DFT results

GeGa2Te4 in I-4m2 | DFT (LDA) | softest optical mode frequency at q = 0 (negative if unstable) -43.09 cm^-1
VWRu2O8 in Cmmm | SevenNet-l3i5 (machine-learned potential) | softest optical mode frequency at q = 0 (negative if unstable) 87.56 cm^-1
TiSnSi2O8 in I-4m2 | DFT (PBEsol) | softest optical mode frequency at q = 0 (negative if unstable) 138.7 cm^-1 | mean electronic dielectric constant ε∞ 4.788 | n∞ (orientational average) 2.188 | birefringence (ne − no) 0.023
Ba2SnTiO6 in P4/mmm, +1.5% biaxial strain in the (001) plane | rigid-ion Morse (force field) | softest optical mode frequency at q = 0 (negative if unstable) 101.8 cm^-1
NbSeTe in P-6m2 | PBE+D3(BJ) | softest optical mode frequency at q = 0 (negative if unstable) 21.91 cm^-1
ordered SnS1.25Se0.75 in P3m1 | PET-OMat-S+D3(BJ) (machine-learned potential) | softest optical mode frequency at q = 0 (negative if unstable) 16.15 cm^-1
KSn2AsBr2 in P-6m2 | DFT (PBEsol) | softest optical mode frequency at q = 0 (negative if unstable) 48.19 cm^-1
In2BaSiGe in I4mm | SevenNet-0 (machine-learned potential) | softest optical mode frequency at q = 0 (negative if unstable) 43.22 cm^-1